Simulation summary

## Al6AsSb5 (100) [C2], 19.3 Å film
mBEEF results
E_vac − E_VBM: 5.38 eV